First-principles data

compound  space group  method  ΔEf [eV atom⁻¹]  expt.
CsW2P2  I4/mmm  PBE  -0.26  -
K2SrCl4  I-42d  r²SCAN  -2.49  -
GeO  Pnma  vdW-DF3-opt2  -1.27  GeO (phase not stated): formation enthalpy = -62.6 kcal/mol, or -1.36 eV/atom (298.15 K, brown form)
InGaTeO6  P312  r2SCAN+rVV10  -1.68  -
Pb2CdF6  P21/c  r²SCAN  -2.51  -
beta-HfNI  -  r2SCAN+D4  -1.64  -
GdTiAs  I4/mmm  r²SCAN  -1.09  -
Li4Ti5O12  C2/c  r²SCAN  -3.06  -
MoNi3Ge4  Pm  r²SCAN  -0.12  -
MoO3  Ima2  r2SCAN+rVV10  -2.07  MoO3 (MoO3 type, Pnma): formation enthalpy = -745.6 kJ/mol (298 K)
Y3Ni2PdIn3  P-62m  r²SCAN  -0.65  -
SrPbTi2O6  R3  r²SCAN  -2.99  -